First-principles data

amorphous Si3N4 with 4.3 NH2 and 4.3 NH per nm², bis(ethylcyclopentadienyl)ruthenium adsorbed on a full inhibitor layer of CF3COOH (bound by CF3COOH + NH2* → C2O2F3* + NH3; 3.4 per nm²), less one molecule per cell,, 1.16 nm² cell
functional: optB88-vdW//r²SCAN+rVV10
remark: not checked against measurements; one patch of a glass that a learned potential made; the slab has a lower form
molecular E_ads, negative for exothermic adsorption: -1.12 eV

a-SiO2 (4.1 OH/nm²), bis(tert-butylimido)bis(dimethylamido)molybdenum adsorbed on a full inhibitor layer of acetic acid (bound by AcOH + OH* → C2H3O2* + H2O; 3.4 per nm²), less one molecule per cell,, 1.45 nm² of surface per supercell
functional: r²SCAN+rVV10
remark: not checked against measurements; one patch of a glass that a learned potential made; the slab has a lower form
molecular E_ads, negative for exothermic adsorption: -0.95 eV

pristine W(110), bis(cyclopentadienyl)dimethylhafnium adsorbed, 1.13 nm² of surface per supercell
functional: RPBE//r²SCAN+rVV10
remark: not checked against measurements; the adsorbed molecule has a nearly broken bond
molecular E_ads, negative for exothermic adsorption: -0.92 eV

pristine Ru(0001), (cyclopentadienyl)tris(dimethylamido)hafnium adsorbed on a full inhibitor layer of N,N-dimethylaniline (bound by PhNMe2 → C8H10N* + ½ H2; 1.9 per nm²), less one molecule per cell,, 1.57 nm² of surface per supercell
functional: rev-vdW-DF2//r²SCAN+rVV10
remark: not checked against measurements
molecular E_ads, negative for exothermic adsorption: -1.12 eV

a-Al2O3 (7.2 OH/nm²), tetrakis(ethylmethylamido)hafnium adsorbed, 2.22 nm² of surface per supercell
functional: optB88-vdW//r²SCAN+rVV10
remark: not checked against measurements; includes a surface proton's move; one patch of a glass that a learned potential made; the slab has a lower form
molecular E_ads, negative for exothermic adsorption: -1.77 eV

clean TiN(100), MoF6 adsorbed on a full inhibitor layer of acetylacetone (enol) (bound by Hacac → C5H7O2* + ½ H2; 3.4 per nm²), less one molecule per cell,, 1.78 nm² of surface per supercell
functional: rev-vdW-DF2//r²SCAN+rVV10
remark: not checked against measurements
molecular E_ads, negative for exothermic adsorption: -3.21 eV